Computed values

La2TiInO6 in #123
functional: PET-OMat-S (machine-learned potential)
volume: 13.5 Å³/atom

Li2NbBiO6 in #148, +3% [0001] uniaxial strain
functional: MS2
calculated band gap: 1.52 eV

spinel CoNi2S4, +2% biaxial strain parallel to (100)
functional: PET-MAD-S 1.6 (machine-learned potential)
energy relative to the unstrained cell: 7.408 meV/atom
mean in-plane stress, positive in tension: 4.003 GPa

HfZrNbGeO8 in #82
functional: GGA-PBE
remark: doubtful: it includes the strain energy of another functional's geometry
energy of formation: -2.70 eV/atom

AlBNAs in #187
functional: PBEsol+D3
remark: doubtful: it includes the strain energy of another functional's geometry
energy of formation: -0.24 eV/atom

Cu2FeTiSe4 in I-42m
functional: AM05
remark: doubtful: it includes the strain energy of another functional's geometry
energy of formation: -0.36 eV/atom

Mn3ZnN in Pm-3m, -3% biaxial strain in the (001) plane
functional: DFT-LDA
net moment: 0.57 μB/atom

Ba2ZrHfO6 in #123
functional: GGA-PBE
remark: doubtful
hole mass (harmonic mean over directions): 1.216 m_e

TlGaSb2 in P4/mmm, on the lattice of TlGaBi2
functional: rev-vdW-DF2
calculated band gap: 0.00 eV

titania in #180, ε_biax = -4.5% in the (11-20) plane, all other strains zero
functional: GFN1-xTB (tight binding)
energy relative to the unstrained cell: 30.52 meV/atom
mean in-plane stress, positive in tension: -6.826 GPa

AlBAs2 in #164
functional: PBE+D3(BJ)
volume: 17.5 Å³/atom

Mg2SiO4 in P-3m1, +3% biaxial strain in the (10-10) plane, other dimensions held
functional: HSE06+D3(BJ)
calculated band gap: 6.10 eV
expt.: unstrained Mg2SiO4 (forsterite, Pnma): optical gap 7.5 eV (single crystal, onset of absorption, possibly excitonic, band gap may be higher, optical transmission)

Zn3SeTe2 in #119, +2.4% [001] uniaxial strain
functional: GGA-PBEsol
remark: doubtful
mean electronic relative permittivity: 8.717

scandium orthoaluminate in #155, +0.75% biaxial strain parallel to (10-10)
functional: rigid-ion Morse (force field)
energy relative to the unstrained cell: 1.360 meV/atom
mean in-plane stress, positive in tension: 2.853 GPa

hcp Ir in P63/mmc, at 15 GPa
functional: DFT-LDA
remark: doubtful
mean Fermi velocity: 5.750 10⁵ m/s

Cs5NaSe3 in #189
functional: SCAN
remark: doubtful: it includes the strain energy of another functional's geometry
energy of formation: -1.13 eV/atom